Calculated properties

1. InGaZnO$_4$ quenched into the amorphous state at 3 K ps⁻¹, 96 O atoms, non-defective cell, melt-quench realization 5: r²SCAN with semicore states (remark: such values missed their lab check; a learned potential made the glass) mean size of the quadrupole coupling C_Q of ¹⁷O (over all) 3.76 MHz, mean size of the quadrupole coupling C_Q of ¹⁷O (over the 50 bonded to 3 metals) 4.56 MHz, mean size of the quadrupole coupling C_Q of ¹⁷O (over the 45 bonded to 4 metals) 2.90 MHz